{"formula": "rubidium yttrium niobium chloride (RbYNb6Cl18)", "sg": "R3, No. 146", "xc": "r²SCAN+rVV10", "avg. Bader charge (Rb) [e]": 0.89, "avg. Bader charge (Y) [e]": 2.19, "avg. Bader charge (Nb) [e]": 1.39, "avg. Bader charge (Cl) [e]": -0.63}
{"formula": "HMnO5P", "sg": "P-1, No. 2", "xc": "r²SCAN+U", "avg. Bader charge (Mn) [e]": 2.13, "avg. Bader charge (H) [e]": 0.64, "avg. Bader charge (P) [e]": 3.89, "avg. Bader charge (O) [e]": -1.33}
{"formula": "Yb3Co", "sg": "Pnma", "xc": "DFT (r2SCAN)", "avg. Bader charge (Yb) [e]": 0.72, "avg. Bader charge (Co) [e]": -2.17}
{"formula": "Mg2CdBr6·12H2O", "sg": "R-3, No. 148", "xc": "r²SCAN+rVV10", "avg. Bader charge (Mg) [e]": 1.79, "avg. Bader charge (Cd) [e]": 1.10, "avg. Bader charge (O) [e]": -1.28, "avg. Bader charge (H) [e]": 0.61, "avg. Bader charge (Br) [e]": -0.67}
{"formula": "C2H12F5N6Sb", "sg": "C2/m, No. 12", "xc": "r²SCAN+rVV10", "avg. Bader charge (Sb) [e]": 2.19, "avg. Bader charge (C) [e]": 1.85, "avg. Bader charge (N) [e]": -1.33, "avg. Bader charge (H) [e]": 0.50, "avg. Bader charge (F) [e]": -0.79}
{"formula": "LaSc4In5 intermetallic", "sg": "P4/mmm, No. 123", "xc": "DFT (r2SCAN)", "avg. Bader charge (La) [e]": 1.08, "avg. Bader charge (Sc) [e]": 1.33, "avg. Bader charge (In) [e]": -1.28}
{"formula": "C12H14Br2N2O4Zn", "sg": "P-1, No. 2", "xc": "r²SCAN+rVV10", "avg. Bader charge (N) [e]": -0.78, "avg. Bader charge (H) [e]": 0.10, "avg. Bader charge (Zn) [e]": 1.15, "avg. Bader charge (C) [e]": 0.33, "avg. Bader charge (O) [e]": -0.93, "avg. Bader charge (Br) [e]": -0.62}
{"formula": "CoGa2Ir2MnTi2", "sg": "P-4m2, No. 115", "xc": "DFT (r2SCAN)", "avg. Bader charge (Ti) [e]": 1.43, "avg. Bader charge (Mn) [e]": 0.39, "avg. Bader charge (Co) [e]": -0.14, "avg. Bader charge (Ir) [e]": -1.80, "avg. Bader charge (Ga) [e]": 0.25}
{"formula": "La2NiIr3 intermetallic", "sg": "R-3m, No. 166", "xc": "DFT (r2SCAN)", "avg. Bader charge (La) [e]": 1.41, "avg. Bader charge (Ni) [e]": -0.11, "avg. Bader charge (Ir) [e]": -0.91}
{"formula": "AmCmV2O8", "sg": "I-4m2, No. 119", "xc": "DFT (r2SCAN)", "avg. Bader charge (Am) [e]": 2.23, "⟨q_Bader⟩(Cm) [e]": 2.23, "avg. Bader charge (V) [e]": 2.26, "avg. Bader charge (O) [e]": -1.12}
{"formula": "thulium cobalt germanide (Tm3Co2Ge4)", "sg": "C2/m, No. 12", "xc": "DFT (r2SCAN)", "avg. Bader charge (Tm) [e]": 1.55, "avg. Bader charge (Co) [e]": -0.40, "avg. Bader charge (Ge) [e]": -0.97}
{"formula": "B2FeO4", "sg": "P-1, No. 2", "xc": "r²SCAN+U", "avg. Bader charge (Fe) [e]": 1.51, "avg. Bader charge (B) [e]": 2.43, "avg. Bader charge (O) [e]": -1.59}